Simulation summary

According to ωB97M-V//ωB97X-D3(BJ), the reactant complex of the gas-phase ligand exchange ZnCl2 + SiH(CH3)3 → ZnHCl + SiCl(CH3)3 (singlet) (remark: not checked against measurements) has an enthalpy at 298 K relative to the separated reactants of -32.9 kJ/mol.
According to r²SCAN-D4//ωB97X-D3(BJ), the reactant complex (RC) for the ligand-exchange reaction In(C₂H₅)₂(CH₃) + Zn(C₂H₅)₂ → In(C₂H₅)₃ + Zn(C₂H₅)(CH₃) in the gas phase (multiplicity = 1) (remark: not checked against measurements) has an enthalpy at 298 K relative to the separated reactants of -34.2 kJ/mol.
At the ωB97M-V//ωB97X-D3(BJ) level, the product complex for the gas-phase abstraction reaction RuF₅ + GeH₃ → RuF₄ + GeH₃F (quintet) (remark: not checked against measurements) shows an enthalpy at 298 K relative to the separated reactants of -364.3 kJ/mol.
At the ωB97M-V//ωB97X-D3(BJ) level, the pre-reaction complex of the gas-phase protolysis GaClF₂ + HCl → GaCl₂F + HF (multiplicity = 1) (remark: not checked against measurements) shows an enthalpy at 298 K relative to the separated reactants of -40.1 kJ/mol.
According to PBE0-D3(BJ)//ωB97X-D3(BJ), the complex between the products Si(NH₂)₄ and CH₃OH of the gas-phase Si(NH₂)₃(OCH₃) + NH₃ protolysis (multiplicity = 1) (remark: not checked against measurements) has an enthalpy at 298 K relative to the separated reactants of 14.6 kJ/mol.
According to ωB97M-V//ωB97X-D3(BJ), the reactant complex (RC) for the ligand-exchange reaction SnH₃(CH₃) + AlH₃ → SnH₄ + AlH₂(CH₃) in the gas phase (multiplicity = 1) (remark: not checked against measurements) has an enthalpy at 298 K relative to the separated reactants of -32.8 kJ/mol.
At the ωB97M-V//ωB97X-D3(BJ) level, the pre-reaction complex of the gas-phase protolysis Ru(NH₂)Cl₃ + NH₃ → Ru(NH₂)₂Cl₂ + HCl (multiplicity = 1) (remark: not checked against measurements) shows an enthalpy at 298 K relative to the separated reactants of -134.1 kJ/mol.
According to PW6B95-D3(BJ)//ωB97X-D3(BJ), the reactant-side complex on the gas-phase abstraction pathway from Zn(CH₃)₂ + O to Zn(CH₂)(CH₃) + OH (spin triplet) (remark: not checked against measurements; a structure keeps a stray imaginary mode) has an enthalpy at 298 K relative to the separated reactants of -70.3 kJ/mol.
At the PBE0-D3(BJ)//ωB97X-D3(BJ) level, the reactant complex of the gas-phase abstraction Ni(Me-amd)2 + H → Ni(CH3NC(CH3)NCH2)(Me-amd) + H2 (doublet; Me-amd: N,N'-dimethylacetamidinate) (remark: not checked against measurements) shows an enthalpy at 298 K relative to the separated reactants of -106.6 kJ/mol.
According to PBE0-D3(BJ)//ωB97X-D3(BJ), the product complex for the gas-phase abstraction reaction MoCl₅ + GeH₃ → MoCl₄ + GeH₃Cl (spin triplet) (remark: not checked against measurements) has an enthalpy at 298 K relative to the separated reactants of -253.1 kJ/mol.
According to PBE0-D3(BJ)//ωB97X-D3(BJ), the pre-reaction complex of the gas-phase protolysis Si(CH₃)₂(OH)₂ + H₂O → Si(CH₃)(OH)₃ + CH₄ (multiplicity = 1) (remark: not checked against measurements) has an enthalpy at 298 K relative to the separated reactants of -26.9 kJ/mol.
At the PW6B95-D3(BJ)//ωB97X-D3(BJ) level, the reactant complex (RC) for the ligand-exchange reaction WH₂(O)F₂ + BH₃ → WH₃(O)F + BH₂F in the gas phase (multiplicity = 1) (remark: not checked against measurements) shows an enthalpy at 298 K relative to the separated reactants of -101.4 kJ/mol.